According to HSE06, CsCd4As3 (P4/mmm) has a calculated band gap of 0.83 eV. At the HSE06 level, rhombohedral NaAsF6 (R-3) shows a calculated band gap of 8.29 eV. According to r2SCAN+U, MoF3 (Cmmm) has a calculated band gap of 4.17 eV. At the r2SCAN level, Ta3Mn5Sn2 (#166) shows a calculated band gap of 0.00 eV. At the r2SCANh level, Cu4B12S7 (F4132) shows a calculated band gap of 1.22 eV. At the GW (G₀W₀@r2SCAN) level, ordered In0.5Al0.5Sb (#122) (start: r²SCAN) shows a calculated band gap of 1.42 eV. At the HSE06 level, ordered Mg0.75Zn0.25O (#221) shows a calculated band gap of 4.21 eV. At the HSE06 level, CsBiBr6 (#148) shows a calculated band gap of 0.84 eV. At the r2SCAN level, Pd4Au5Sn3 (#123) (no spin) shows a calculated band gap of 0.00 eV. At the G0W0 with spin-orbit coupling level, CsAuF4 (#221) shows a calculated band gap of 7.75 eV. According to HSE06+D3, C4H2S4 (#1) has a calculated band gap of 1.17 eV. At the r2SCAN+D3 level, NbNI (#59) shows a calculated band gap of 0.00 eV. According to PBE, K2HfP2 (#72) has a calculated band gap of 0.88 eV. According to HSE06, CuGaO(PO4) (#12) has a calculated band gap of 4.08 eV. At the HSEsol level, CdIn4P4Se (#160) shows a calculated band gap of 1.23 eV. At the DD-r2SCANH level, Li7MgN3 (R-3m) shows a calculated band gap of 3.43 eV. At the r2SCAN level, GeSi2O6 (#122) shows a calculated band gap of 5.80 eV. At the DD-r2SCANH with spin-orbit coupling level, CsAs4O6Cl (#166) shows a calculated band gap of 6.14 eV. According to PBE, Gd3BO6 (Cmc21) has a calculated band gap of 3.07 eV. At the HSE06 level, K2PtSb2 (#65) shows a calculated band gap of 0.00 eV. At the r2SCAN level, Ag2F5 (P4/m) shows a calculated band gap of 0.00 eV. According to HSE06, Rb2PtCl4 (#123) has a calculated band gap of 3.50 eV. According to r2SCAN+U, HgMo2F6 (#225) has a calculated band gap of 2.14 eV. According to HSE06+D3, xenotime-type EuAsO4 has a calculated band gap of 3.73 eV. According to r2SCAN, half-Heusler HfRhSb has a calculated band gap of 1.24 eV. At the DD-r2SCANH with spin-orbit coupling level, SrHPO4 (#1) shows a calculated band gap of 9.49 eV. According to r2SCAN, TlMgBr3 (#194) has a calculated band gap of 3.82 eV. According to r2SCAN+rVV10, NaLa3SnS3 (Pm-3m) has a calculated band gap of 0.00 eV. Experimentally, BaF2 (Fm-3m) has a band gap of 10.5 eV. At the HSE06 level, cotunnite-type BaF2 shows a calculated band gap of 9.11 eV. According to HSEsol, Ag3Mg8Al3S14 (#12) has a calculated band gap of 1.78 eV. At the HSE06 level, RbCu2O2F (#109) shows a calculated band gap of 3.53 eV. According to HSE06, Cs2AsBrCl4 (#107) has a calculated band gap of 3.89 eV.